First-principles data

[rev-vdW-DF2] Ta2SrBa3O9 [P-3m1, trigonal], substitutional Rb impurity at the Ba site (RbBa) (12-fold site), 16.7% Rb (remark: doubtful): net spin magnetization integrated over the cell = 0.500 μ_B, highest spin moment of any atom = 0.066 μ_B
[vdW-DF-cx] AgSrP [P63/mmc, hexagonal], substitutional Ge impurity at the P site (GeP), 1 in 8 (remark: doubtful): net spin magnetization integrated over the cell = 0.492 μ_B, highest spin moment of any atom = 0.064 μ_B